Computed values

Compound  Symmetry  System  Method  Surface energy [J/m2]
alpha-quartz GeO<sub>2</sub>  P3<sub>1</sub>21  (10-11) face, 3.4 Å film  r²SCAN  1.25
tetragonal AcOBr  P4/nmm  (100) face, 8.5 Å film  r²SCAN  0.69
tetragonal FeCoPd<sub>2</sub>  I4/mmm  (100) face, 5.6 Å film  GGA-PBEsol  2.23
tetragonal La<sub>2</sub>Ni<sub>2</sub>In  P4/mbm  (100) face, 7.5 Å film  MACE-MPA-0 (machine-learned potential)  0.94